Calculated properties

N on Si's site near the interface of SiO2 on Si0.75Ge0.25(001) strained to Si, located in Si0.75Ge0.25, interface 1 at a distance of 8.1 Å by DFT-r2SCAN (remark: one site in one model; the same calculation in HSE06 missed its lab check) => (0/-1) charge transition level above the VBM of Si0.75Ge0.25 0.30 eV